{"formula": "Rb2Ge4O7", "sg": "P-3m1", "xc": "r²SCAN", "ΔEf [eV per atom]": -1.78}
{"formula": "MgAg₂Rb₃Br₉", "sg": "P3̄m1, #164", "xc": "r²SCAN+rVV10", "ΔEf [eV per atom]": -1.27}
{"formula": "NiPdIn2", "sg": "P4/mmm", "xc": "r²SCAN", "ΔEf [eV per atom]": -0.34}
{"formula": "GaCuU", "sg": "P6₃/mmc, #194", "xc": "r²SCAN", "ΔEf [eV per atom]": -0.23}
{"formula": "CaNiAl2", "sg": "Cmcm", "xc": "r²SCAN", "ΔEf [eV per atom]": -0.50}
{"formula": "Ga₆InCa₂", "sg": "P3̄m1, #164", "xc": "r²SCAN", "ΔEf [eV per atom]": -0.38}
{"formula": "Np₂RbF₁₁", "sg": "Ibam, #72", "xc": "r²SCAN", "ΔEf [eV per atom]": -3.56}
{"formula": "CaAu7Zn5", "sg": "Imm2", "xc": "r²SCAN", "ΔEf [eV per atom]": -0.36}
{"formula": "MoV₅", "sg": "C2/m, #12", "xc": "r²SCAN", "ΔEf [eV per atom]": -0.06}
{"formula": "C₈H₈K₂O₈Zn", "sg": "C2/c, #15", "xc": "r²SCAN+rVV10", "ΔEf [eV per atom]": -0.95}
{"formula": "Co₃La₂SrO₉", "sg": "P1̄, #2", "xc": "r²SCAN+U", "ΔEf [eV per atom]": -2.34}
{"formula": "Zn₂Ni₄Y₂La", "sg": "C2/m, #12", "xc": "r²SCAN", "ΔEf [eV per atom]": -0.40}
{"formula": "Ag₂TiZrGe₄", "sg": "P4mm, #99", "xc": "r²SCAN", "ΔEf [eV per atom]": -0.29}
{"formula": "CaNaSb", "sg": "P6̄2m, #189", "xc": "r²SCAN+rVV10", "ΔEf [eV per atom]": -0.96}
{"formula": "MnCdNa₂Br₆", "sg": "R3, #146", "xc": "r²SCAN+U+rVV10", "ΔEf [eV per atom]": -1.37}
{"formula": "ThNpS2", "sg": "R-3m", "xc": "r²SCAN", "ΔEf [eV per atom]": -2.06}